According to r²SCAN, the Fe 2p core level of Fe11Si5 (Pm-3m) (reference: LaFePO, in space group 129) has an electron binding energy with the Fermi level taken as zero of 707.05 eV, a XPS binding energy shift of 0.25 eV, an initial-state shift of 0.07 eV and a final-state relaxation component of ΔBE of 0.18 eV.

At the HSE level, the Mg 2p3/2 core level of Mg6Al7 (R-3m) shows an electron binding energy with the Fermi level taken as zero of 49.77 eV.

According to r²SCAN, the Sn 3d core level of tetragonal Ru2Sn3 (reference: white tin, in space group 141) has an electron binding energy with the Fermi level taken as zero of 485.21 eV, a XPS binding energy shift of 0.31 eV, an initial-state shift of -0.09 eV and a final-state relaxation component of ΔBE of 0.39 eV.

At the r²SCAN level, the Rb 3d core level of RbAuUSe3 (Cmcm) (reference: rubidium, in space group 229) shows an electron binding energy with the Fermi level taken as zero of 110.44 eV, a XPS binding energy shift of -1.56 eV, an initial-state shift of -2.19 eV and a final-state relaxation component of ΔBE of 0.63 eV.